Simulation summary

According to r2SCAN-D4/SMD//B3LYP-D4, Si–H bond cleavage in the silicon cluster model SiH2(SiH3)-H by OH⁻ in aqueous solution (associative alternative to the lowest reaction path identified, at 1 M etchant with 3 more explicit waters) (remark: this method missed its lab check) has a Gibbs energy barrier at 25 °C (largest rise from the reactants or any minimum reached first) of 66.7 kJ/mol.